Calculated properties

At the r²SCAN level, a nanosheet of 2H-WTe<sub>2</sub> (P6<sub>3</sub>/mmc, hexagonal) (2 layers thick) shows an ionisation energy of 4.76 eV.